Calculations on the (0001) surface of Pt3Sn (P63/mmc, no. 194) (6.9 Å thin film) with PBEsol yield a surface energy γ of 1.4 J/m^2.
With EAM (force field), we obtain for the (11-20) surface of TiPd4Al3 (R-3m, no. 166) (8.7 Å thin film) a surface energy γ of 1.2 J/m^2.
Calculations on the (001) surface of NiAu2Zn2 (C2/m, no. 12) (10.6 Å thin film) with LDA (remark: doubtful: it includes the strain energy of another functional's geometry) yield a surface energy γ of 1.5 J/m^2.
With HSE06, we obtain for the (001) surface of Tl2HgBr4 (C2/m, no. 12) (7.4 Å thin film) a surface energy γ of 0.0 J/m^2.
With PBEsol, we obtain for the (100) surface of stishovite (SiO2) (8.4 Å thin film) a surface energy γ of 1.3 J/m^2. As measured, SiO2 (amorphous) has a mean surface energy of 0.26 J/m² (296 K, total surface energy (enthalpy), heat of solution).
With HSE06, we obtain for the (010) surface of SrHOI (Pnma) (4.2 Å film) a surface energy γ of 0.2 J/m^2.
With BLYP, we obtain for the (11-20) surface of PbSe (P63/mmc) (8.4 Å film) (remark: doubtful: it includes the strain energy of another functional's geometry) a surface energy γ of 0.1 J/m^2.
Calculations on the (101) surface of RaZnPF (P4/nmm, no. 129) (7.6 Å thin film) with HSEsol+SOC (remark: doubtful: it includes the strain energy of another functional's geometry) yield a surface energy γ of 0.6 J/m^2.
Calculations on the (11-20) surface of InBi (P-6m2, no. 187) (8.6 Å thin film) with r²SCAN+SOC yield a surface energy γ of 0.2 J/m^2.
With SCAN, we obtain for the (110) surface of Sr2OTe (Cmcm, no. 63) (12.2 Å thin film) (remark: doubtful: it includes the strain energy of another functional's geometry) a surface energy γ of 0.7 J/m^2.
With PBEsol, we obtain for the (001) surface of TiNi2Cu (Pmmn, no. 59) (4.4 Å thin film) a surface energy γ of 2.3 J/m^2.
With PET-OMat-S (machine-learned potential), we obtain for the (10-10) surface of PdNi2 (P-3m1) (9.0 Å film) a surface energy γ of 1.7 J/m^2.
With PBEsol, we obtain for the (110) surface of TiNi2Sn (Fm-3m, no. 225) (8.5 Å thin film) a surface energy γ of 1.6 J/m^2.
Calculations on the (100) surface of LaRhPdP2 (P4/nmm, no. 129) (8.4 Å thin film) with r2SCAN yield a surface energy γ of 1.2 J/m^2.
With LDA, we obtain for the (110) surface of Pb2CdSnTe4 (P4mm) (15.8 Å film) (remark: doubtful: it includes the strain energy of another functional's geometry) a surface energy γ of 0.3 J/m^2.
With AM05, we obtain for the (10-10) surface of Y3PTe2 (P-3m1, no. 164) (14.3 Å thin film) (remark: doubtful: it includes the strain energy of another functional's geometry) a surface energy γ of 1.2 J/m^2.
With PBEsol, we obtain for the (10-10) surface of NbW2 (P-3m1) (7.8 Å film) a surface energy γ of 3.7 J/m^2.
Calculations on the (100) surface of Ag3Cu (P4/nmm, no. 129) (8.5 Å thin film) with EAM (force field) yield a surface energy γ of 1.1 J/m^2.
Calculations on the (001) surface of V11Co (Immm, no. 71) (18.4 Å thin film) with PBEsol yield a surface energy γ of 3.0 J/m^2.
With LDA, we obtain for the (110) surface of Sn4GeSe5 (I4, no. 79) (13.1 Å thin film) (remark: doubtful: it includes the strain energy of another functional's geometry) a surface energy γ of 0.4 J/m^2.
Calculations on the (001) surface of SrMgSn (Pnma, no. 62) (8.7 Å thin film) with HSE06 (remark: doubtful: it includes the strain energy of another functional's geometry) yield a surface energy γ of 0.7 J/m^2.
With PET-OMAD-S (machine-learned potential), we obtain for the (11-20) surface of Zr2AlN (R-3m, no. 166) (9.6 Å thin film) a surface energy γ of 2.0 J/m^2.
Calculations on the (110) surface of W2Pt3Pd (Pmm2) (4.5 Å film) with r2SCAN yield a surface energy γ of 2.1 J/m^2.
Calculations on the (11-20) surface of Zr2SbP (P63/mmc, no. 194) (5.7 Å thin film) with PBEsol yield a surface energy γ of 1.7 J/m^2.